Computed values

stack of two NbOI2 monolayers
functional: r²SCAN+rVV10
energy per unit area required to separate the layers: 0.249 J/m²
shear stiffness per unit area: 17.4 GPa/nm
vertical gap between the layers' outermost atomic centres: 2.84 angstrom

cubic KCl(110)/orthorhombic K2PtS2(011) junction, coincidence cell 2
functional: r²SCAN+rVV10
work per unit area to separate the interface into two free surfaces: 0.423 J/m²
shortest nearest-neighbor distance across the interface: 3.01 angstrom
interface dipole (ID): 0.358 eV

cubic GaP(110)/rhombohedral Y6WO12(01-12) heterojunction
functional: r²SCAN+rVV10 with HSE06 band edges
valence band offset of the film with respect to the substrate: 1.84 eV
conduction band offset of the film with respect to the substrate: -0.368 eV

hexagonal BeO(0001)A/rhombohedral LaAlO3(10-11) junction, coincidence cell 2
functional: r²SCAN+rVV10
work per unit area to separate the interface into two free surfaces: 2.73 J/m²
shortest nearest-neighbor distance across the interface: 1.49 angstrom
interface dipole (ID): -1.02 eV